Calculated properties

formula & symmetry & method & density ρ [g/cm3] & ΔE vs. competing phases [meV atom⁻¹] & cohesive energy per atom [eV/atom] & N(E_F) [per eV per atom] \\
\hline
trigonal Y₃MgSn₂ & P312 & r2SCAN & 5.48 & 97 & 4.08 & 0.50 \\